Simulation summary

HSE06 gives a (10-11) film of strontium oxide (SrO) (approximately 15 Å thick, with Se on the outermost O sites) an electron affinity of 5.19 eV.